Computed values

[r²SCAN ΔSCF on r²SCAN+rVV10 geometries] bare amorphous InGaZnO4 substrate, O atom (in C6H15O3Si; bonded to C and Si, and to Zn of the surface) of reacted Si(OEt)4 (split into C6H15O3Si (on O and Zn) and C2H5O (on Zn)), adsorption density 0.86 nm⁻² (remark: not checked against measurements; one small patch, and a learned potential made the glass; other products may be lower): O 1s CLS (ref. O bonded to C and Si in Si(OEt)4 gas) = 0.99 eV, initial-state part of the O 1s shift (relative to O bonded to C and Si in gaseous Si(OEt)4) = 2.41 eV, final-state (screening) part of the O 1s shift (relative to O bonded to C and Si in gaseous Si(OEt)4) = -1.42 eV